Task: estimate the RPBE//rev-vdW-DF2 result for the reaction ZrI* + H* → Zr* + HI* on Al-terminated D023-ZrAl3(110) (remark: no saddle was found on the path).
Answer: energy of the proposed path's top above the separately adsorbed reactants 2.54 eV